Task: estimate the B3LYP-D4/C-PCM result for the fourth TS on the aqueous pathway for HF2⁻-induced Sc–O bond cleavage in the Sc(OH)F(H2O)–OSc(OH)2(H2O) cluster representing Sc2O3 (3 further explicit waters, etchant at 1 mol/L, a path on which the metal first binds the new group; at this point: Sc-O breaks).
Answer: Sc(central)–O(leaving) bond length 2.808 Å and magnitude of the imaginary frequency ν‡ 47 cm⁻¹

Task: estimate the ωB97X-D3(BJ) result for the gas-phase protolysis ScCp3 + CH3OH → Sc(CH3O)Cp2 + CpH.
Answer: length of the newly formed Sc–O bond in the first product 1.90 Å, BO_Mayer(Sc–O) of the new bond in product 1 0.91, Hirshfeld partial charge on the Sc atom of the first product 0.49 e, H-C distance (new bond, second product) 1.11 Å and Mayer bond order (MBO) of the newly formed H–C bond in the second product 0.92